{"compound": "trigonal ordered Hf0.5Zr0.5S2", "space_group": "P-3m1", "system": "superlattice with a 1 + 1 repeat", "method": "GW (G0W0 from HSE06)", "calculated band gap Eg [eV]": 2.00}
{"compound": "orthorhombic V5Ge", "space_group": "Cmmm", "system": "under 5 GPa pressure", "method": "mBEEF", "calculated band gap Eg [eV]": 0.00}
{"compound": "MgCd3Zr4Zn4", "space_group": "I4mm", "method": "r2SCAN+SOC", "calculated band gap Eg [eV]": 0.00}
{"compound": "InAl3P3As", "space_group": "P3m1", "system": "on the lattice of GaAl3P3As", "method": "mTASK", "calculated band gap Eg [eV]": 2.51}
{"compound": "triclinic Cd4Zn2Se2Te3S", "space_group": "P1", "system": "+2% equibiaxial strain in (100), other strain components zero", "method": "DD-r2SCANH", "calculated band gap Eg [eV]": 1.71}
{"compound": "monoclinic CdSbP", "space_group": "C2", "system": "uniaxial ε_[100] = +1.5%, ε⊥ = 0", "method": "DFT-HSE06", "calculated band gap Eg [eV]": 0.70}
{"compound": "CoNiGeSi", "space_group": "Pmn21", "system": "on the lattice of IrNiGeSi", "method": "DFT (LDA)", "calculated band gap Eg [eV]": 0.00}
{"compound": "tetragonal LaCuGa6", "space_group": "P4/mmm", "method": "HSE03", "calculated band gap Eg [eV]": 0.00}
{"compound": "Mo3Ru", "space_group": "P2/m", "method": "DFT-r2SCAN", "calculated band gap Eg [eV]": 0.00, "measured": "Mo3Ru (A15, Pm-3n): band gap 0 eV (a metal, no gap)"}
{"compound": "orthorhombic La2Zn2GeIn", "space_group": "Amm2", "method": "optB88-vdW", "calculated band gap Eg [eV]": 0.00}
{"compound": "monoclinic ordered Na3AlAs1.5P0.5", "space_group": "Cm", "method": "DFT-PBEsol", "calculated band gap Eg [eV]": 1.03}
{"compound": "orthorhombic Al2Se2Te", "space_group": "Immm", "method": "HISS", "calculated band gap Eg [eV]": 0.60}